Calculated properties

1. monoclinic Sr2AcUO6 (space group P21/c, No. 14): r2SCAN+U first-neighbor distance r(U–O) 2.14 angstrom, first-neighbor distance r(Ac–O) 2.46 angstrom, first-neighbor distance r(Sr–O) 2.49 angstrom
2. monoclinic K2SrPaS4 (space group P2/m, No. 10): r2SCAN+rVV10 first-neighbor distance r(Pa–S) 2.71 angstrom, first-neighbor distance r(Sr–S) 2.96 angstrom, first-neighbor distance r(K–S) 3.12 angstrom
3. HfZrZn (space group I4mm): DFT-r2SCAN first-neighbor distance r(Hf–Zn) 2.88 angstrom, first-neighbor distance r(Zr–Zn) 2.93 angstrom
4. monoclinic Au2ZnGa (space group C2/c, No. 15): DFT-r2SCAN first-neighbor distance r(Au–Zn) 2.60 angstrom, first-neighbor distance r(Au–Ga) 2.61 angstrom
5. orthorhombic YSc4O (space group Cmcm, No. 63): DFT-r2SCAN first-neighbor distance r(Sc–O) 2.20 angstrom, first-neighbor distance r(Y–Sc) 2.93 angstrom
6. rhombohedral Li2MoCl6 (space group R-3, No. 148): r2SCAN+U+rVV10 first-neighbor distance r(Mo–Cl) 2.40 angstrom, first-neighbor distance r(Li–Cl) 2.53 angstrom
7. rhombohedral HfCu8In3 (space group R3m, No. 160): DFT-r2SCAN first-neighbor distance r(Cu–Cu) 2.48 angstrom, first-neighbor distance r(Cu–In) 2.91 angstrom, first-neighbor distance r(Hf–Cu) 2.91 angstrom
8. orthorhombic Ti6Mn5Au (space group Immm, No. 71): DFT-r2SCAN first-neighbor distance r(Ti–Mn) 2.60 angstrom, first-neighbor distance r(Ti–Au) 2.76 angstrom
9. monoclinic Pa2OF8 (space group C2/m, No. 12): DFT-r2SCAN first-neighbor distance r(Pa–F) 2.02 angstrom, first-neighbor distance r(Pa–O) 2.07 angstrom
10. triclinic C8H8N2OS (space group P-1, No. 2): r2SCAN+rVV10 first-neighbor distance r(H–N) 1.02 angstrom, first-neighbor distance r(C–H) 1.08 angstrom, first-neighbor distance r(C–N) 1.36 angstrom, first-neighbor distance r(C–O) 1.37 angstrom, first-neighbor distance r(C–C) 1.38 angstrom, first-neighbor distance r(C–S) 1.68 angstrom
11. cubic Gd4IrIn (space group F-43m, No. 216): DFT-r2SCAN first-neighbor distance r(Gd–Ir) 2.84 angstrom, first-neighbor distance r(In–In) 3.19 angstrom, first-neighbor distance r(Gd–In) 3.29 angstrom
12. InCrBr2Cl (space group P4/mmm): r2SCAN+U+rVV10 first-neighbor distance r(Cr–Cl) 2.41 angstrom, first-neighbor distance r(Cr–Br) 2.63 angstrom, first-neighbor distance r(In–Br) 3.57 angstrom